According to MACE-MPA-0+D3(BJ) (machine-learned potential), Mg2Ge3O8(100) (C2/m, #12) (thickness t = 9.7 Å) has a surface energy of 1.22 J m-2.
At the PBE level, the (11-20) surface of CoAgAl4 (R-3m) (8.3 Å film) shows a surface energy of 1.20 J m-2.